First-principles data

With r2SCAN+U shifted to the HSE06 gap, we obtain for RbIn2MoF8 (C2/m) a refractive index n (λ → ∞) of 1.70, an electronic contribution to the dielectric constant of 2.90, a refractive index at 589 nm of 1.81, a double refraction at long wavelengths of 0.266, a birefringence (λ = 589 nm) of 0.478 and an E_onset (direct absorption, α = 1/μm) of 2.53 eV.
With r2SCAN shifted to the HSE06 gap, we obtain for LiZrSbS4 (Imma) a refractive index n (λ → ∞) of 3.05, an electronic contribution to the dielectric constant of 9.28, a refractive index at 589 nm of 3.85, a double refraction at long wavelengths of 0.186, a birefringence (λ = 589 nm) of 0.935 and an E_onset (direct absorption, α = 1/μm) of 1.70 eV.
Calculations on SbPS4 (P2_1/m) with r2SCAN+rVV10 shifted to the HSE06 gap yield a refractive index n (λ → ∞) of 2.80, an electronic contribution to the dielectric constant of 7.86, a refractive index at 589 nm of 3.40, a double refraction at long wavelengths of 0.742, a birefringence (λ = 589 nm) of 1.655 and an E_onset (direct absorption, α = 1/μm) of 2.23 eV.
With r2SCAN+U shifted to the HSE06 gap, we obtain for BaNiReO6 (C2) a refractive index n (λ → ∞) of 2.23, an electronic contribution to the dielectric constant of 4.99, a refractive index at 589 nm of 2.38, a double refraction at long wavelengths of 0.220, a birefringence (λ = 589 nm) of 0.302 and an E_onset (direct absorption, α = 1/μm) of 2.76 eV.
With r2SCAN+U+rVV10 shifted to the HSE06 gap, we obtain for NiFeCl5 (C2/c) a refractive index n (λ → ∞) of 1.98, an electronic contribution to the dielectric constant of 3.94, a refractive index at 589 nm of 2.13, a double refraction at long wavelengths of 0.099, a birefringence (λ = 589 nm) of 0.158 and an E_onset (direct absorption, α = 1/μm) of 2.55 eV.
Calculations on Li6O(AsO4)I (F-43m) with r2SCAN shifted to the HSE06 gap yield a refractive index n (λ → ∞) of 1.76, an electronic contribution to the dielectric constant of 3.09, a refractive index at 589 nm of 1.78, an Abbe coefficient of 43, an E_onset (direct absorption, α = 1/μm) of 5.44 eV and a theoretical offset of the absorption onset above the band gap of 0.11 eV.
Calculations on CoSnO3 (R-3) with r2SCAN+U shifted to the HSE06 gap yield a refractive index n (λ → ∞) of 2.02, an electronic contribution to the dielectric constant of 4.08, a refractive index at 589 nm of 2.07, a double refraction at long wavelengths of 0.046, a birefringence (λ = 589 nm) of 0.049 and an Abbe coefficient of 26.
With r2SCAN+U shifted to the HSE06 gap, we obtain for Rb2Cr(SO4)2·6H2O (P2_1/c) a refractive index n (λ → ∞) of 1.49, an electronic contribution to the dielectric constant of 2.23, a refractive index at 589 nm of 1.50, a double refraction at long wavelengths of 0.013, a birefringence (λ = 589 nm) of 0.013 and an Abbe coefficient of 82.
Calculations on RbTl2ZnBr5 (I4/mcm) with r2SCAN+rVV10 shifted to the HSE06 gap yield a refractive index n (λ → ∞) of 2.04, an electronic contribution to the dielectric constant of 4.17, a refractive index at 589 nm of 2.12, a double refraction at long wavelengths of 0.033, a birefringence (λ = 589 nm) of 0.043 and an Abbe coefficient of 18.
Calculations on Ca4ZrN4 (P-1) with r2SCAN shifted to the HSE06 gap yield a refractive index n (λ → ∞) of 2.33, an electronic contribution to the dielectric constant of 5.41, a refractive index at 589 nm of 2.49, a double refraction at long wavelengths of 0.032, a birefringence (λ = 589 nm) of 0.048 and an E_onset (direct absorption, α = 1/μm) of 2.71 eV.
Calculations on C10H8CaCuO11 (C2/c) with r2SCAN+rVV10 shifted to the HSE06 gap yield a refractive index n (λ → ∞) of 1.66, an electronic contribution to the dielectric constant of 2.74, a refractive index at 589 nm of 1.68, a double refraction at long wavelengths of 0.189, a birefringence (λ = 589 nm) of 0.207 and an Abbe coefficient of 34.
Calculations on TlScF4 (C2/c) with r2SCAN shifted to the HSE06 gap yield a refractive index n (λ → ∞) of 1.70, an electronic contribution to the dielectric constant of 2.89, a refractive index at 589 nm of 1.73, a double refraction at long wavelengths of 0.022, a birefringence (λ = 589 nm) of 0.023 and an Abbe coefficient of 35.
Calculations on KCuIrBr6 (C2) with r2SCAN+rVV10 shifted to the HSE06 gap yield a refractive index n (λ → ∞) of 2.17, an electronic contribution to the dielectric constant of 4.71, a refractive index at 589 nm of 2.01, a double refraction at long wavelengths of 0.267, a birefringence (λ = 589 nm) of 0.243 and an E_onset (direct absorption, α = 1/μm) of 1.48 eV.
Calculations on CsPa(AsO4)2 (P-3m1) with r2SCAN shifted to the HSE06 gap yield a refractive index n (λ → ∞) of 1.65, an electronic contribution to the dielectric constant of 2.73, a refractive index at 589 nm of 1.67, a double refraction at long wavelengths of 0.044, a birefringence (λ = 589 nm) of 0.046 and an Abbe coefficient of 39.
With r2SCAN shifted to the HSE06 gap, we obtain for Cs2Ce(AsO4)2 (I4_1/amd) a refractive index n (λ → ∞) of 1.82, an electronic contribution to the dielectric constant of 3.30, a refractive index at 589 nm of 1.90, a double refraction at long wavelengths of 0.041, a birefringence (λ = 589 nm) of 0.053 and an Abbe coefficient of 10.
With r2SCAN+rVV10 shifted to the HSE06 gap, we obtain for K4TlCl5 (Immm) a refractive index n (λ → ∞) of 1.67, an electronic contribution to the dielectric constant of 2.79, a refractive index at 589 nm of 1.70, a double refraction at long wavelengths of 0.024, a birefringence (λ = 589 nm) of 0.031 and an Abbe coefficient of 30.
Calculations on Ba2GaNbO6 (R-3m) with r2SCAN shifted to the HSE06 gap yield a refractive index n (λ → ∞) of 2.07, an electronic contribution to the dielectric constant of 4.29, a refractive index at 589 nm of 2.12, a double refraction at long wavelengths of 0.033, a birefringence (λ = 589 nm) of 0.037 and an Abbe coefficient of 32.
Experiment gives MoO3 (Pnma) a refractive index of 2.3 and an electronic permittivity of 5.7. Calculations on cubic MoO3 with r2SCAN shifted to the HSE06 gap yield a refractive index n (λ → ∞) of 3.11, an electronic contribution to the dielectric constant of 9.70, a refractive index at 589 nm of 4.42, an E_onset (direct absorption, α = 1/μm) of 1.94 eV, a theoretical offset of the absorption onset above the band gap of 1.10 eV and an E_onset (direct absorption, α = 10/μm) of 1.98 eV.
With r2SCAN+U shifted to the HSE06 gap, we obtain for LiTaMo2O6 (R3) a refractive index n (λ → ∞) of 2.26, an electronic contribution to the dielectric constant of 5.09, a refractive index at 589 nm of 2.39, a double refraction at long wavelengths of 0.036, a birefringence (λ = 589 nm) of 0.042 and an Abbe coefficient of 9.3.
Calculations on C2H6CsF2Ga (C2/c) with r2SCAN+rVV10 shifted to the HSE06 gap yield a refractive index n (λ → ∞) of 1.53, an electronic contribution to the dielectric constant of 2.36, a refractive index at 589 nm of 1.55, a double refraction at long wavelengths of 0.045, a birefringence (λ = 589 nm) of 0.051 and an Abbe coefficient of 58.
With r2SCAN+rVV10 shifted to the HSE06 gap, we obtain for CsCaTbBr6 (P-31c) a refractive index n (λ → ∞) of 1.70, an electronic contribution to the dielectric constant of 2.89, a refractive index at 589 nm of 1.73, a double refraction at long wavelengths of 0.002, a birefringence (λ = 589 nm) of 0.002 and an Abbe coefficient of 33.
Calculations on TiSnO4 (I-4m2) with r2SCAN shifted to the HSE06 gap yield a refractive index n (λ → ∞) of 2.07, an electronic contribution to the dielectric constant of 4.30, a refractive index at 589 nm of 2.14, a double refraction at long wavelengths of 0.021, a birefringence (λ = 589 nm) of 0.036 and an Abbe coefficient of 22.
With r2SCAN+rVV10 shifted to the HSE06 gap, we obtain for As2OS2 (P1) a refractive index n (λ → ∞) of 2.64, an electronic contribution to the dielectric constant of 6.96, a refractive index at 589 nm of 2.95, a double refraction at long wavelengths of 0.366, a birefringence (λ = 589 nm) of 0.658 and an E_onset (direct absorption, α = 1/μm) of 1.99 eV.
With r2SCAN+rVV10 shifted to the HSE06 gap, we obtain for Rb2Cu2ThSe4 (C2/m) a refractive index n (λ → ∞) of 2.45, an electronic contribution to the dielectric constant of 5.99, a refractive index at 589 nm of 2.69, a double refraction at long wavelengths of 0.228, a birefringence (λ = 589 nm) of 0.344 and an E_onset (direct absorption, α = 1/μm) of 2.17 eV.